{"compound": "Ru(0001) with one hcp-bound O atom per four top-layer Ru atoms (2×2 periodicity)", "system": "surface Ru atom (bonded to O and 9 Ru, and to O of the adsorbate; 1.1 Å below the adsorbate-free surface's top heavy atom) beside intact adsorbed Si(nPr)(OMe)3, coverage 0.57 per nm²", "method": "RPBE ΔSCF on r2SCAN+rVV10 geometries", "remark": "its lab check passed, but had no case like this", "Ru 3d5/2 binding energy (referenced to the Fermi level, calibrated to one measured line) [eV]": 280.15, "ΔE_B(Ru 3d5/2) relative to the substrate line [eV]": 0.15}